NaCrSe2 (R-3m) by r2SCAN and HSE06 => static dielectric constant 11.6
LiInW2O8 (lithium indium tungstate) (C2/c) by r2SCAN => static dielectric constant 14.7
Ba3La4O9 (barium lanthanum oxide) (R3) by r2SCAN => static dielectric constant 29.1
Rb3InI6O18 (P-1) by r2SCAN => static dielectric constant 8.5
Li2O2 (P-6m2) by r2SCAN => static dielectric constant 9.4
AlMg2SbO6 (R3) by r2SCAN => static dielectric constant 10.3
TiGaSbO6 (P42nm) by r2SCAN => static dielectric constant 23.0
Cs4FeO3 (cesium iron oxide) (P-1) by r2SCAN+U+rVV10 and HSE06 => static dielectric constant 10.4
BaMg2V2O8 (barium magnesium vanadium oxide) (I41/acd) by r2SCAN => static dielectric constant 12.0
ThSe3 (thorium triselenide) (P21/m) by r2SCAN and r2SCAN+rVV10 => static dielectric constant 10.1
Ba4PdP2 (I-42d) by r2SCAN and r2SCAN+rVV10 => static dielectric constant 27.0
SrMn3(P2O7)2 (P21/c) by r2SCAN+U and HSE06 => static dielectric constant 7.9